r2SCAN+rVV10 gives LaO4 [Pmn2_1] a mass per unit volume of 4.82 g/cm³, an energy above the convex hull of competing phases of 175 meV/atom and a cohesive energy per atom of 4.90 eV atom⁻¹. HSE06 with spin-orbit coupling where it matters, averaged at 300 K, over all directions predicts that NaCa2SbO [P4/mmm] has an avg. mh* at the HSE06 level of 0.26 m0. DFT-r2SCAN gives chalcopyrite AlGaP2(110) surface a surface energy of 0.98 J m⁻². DFT-r2SCAN predicts that Al3Tc3Zr2Sc4(01-13) surface [P-3m1] has a surface energy of 1.87 J m⁻². DFT-r2SCAN gives the (010) surface of ZnAl3As3S [Pmn21] a surface energy of 0.47 J m⁻². DFT-r2SCAN gives Ru3HfC [Pm-3m] a G of 175 GPa and a Young's modulus E of 436 GPa. DFT-r2SCAN gives Zn3MgSe4(001) surface [I-42m] a surface energy of 0.57 J m⁻². r2SCAN+rVV10 gives BPH6(110) surface [Pmn2_1] a surface energy of 0.10 J m⁻². DFT-r2SCAN predicts that ZnGeAsP(221) surface [Cc] has a surface energy of 0.83 J m⁻². r2SCAN+rVV10 gives the (10-14) facet of AgNO3 (silver(I) nitrate) [R3c] (remark: may be polar) a surface energy of 0.39 J m⁻². r2SCAN+rVV10 gives the (100) surface of SnONH [C2/m] a surface energy of 0.29 J m⁻². DFT-r2SCAN predicts that SnTi3O [Cmcm] has a net magnetic moment μ of 0.00 μB/atom. DFT-r2SCAN gives Cu3Li(100) surface [Pm-3m] a surface energy of 1.34 J m⁻². DFT-r2SCAN gives PtPdFe2 [P4/mmm] an incompressibility of 199 GPa. r2SCAN+rVV10 predicts that Li5Te4I [I4/mmm] has a mass per unit volume of 4.68 g/cm³, an energy above the convex hull of competing phases of 270 meV/atom, a cohesive energy per atom of 2.67 eV atom⁻¹ and a total DOS at the Fermi energy of 0.64 per eV per atom. DFT-r2SCAN predicts that V2Cu5NaS8 [P-42m] has a mass per unit volume of 3.29 g/cm³, an energy above the convex hull of competing phases of 8 meV/atom and a cohesive energy per atom of 4.14 eV atom⁻¹.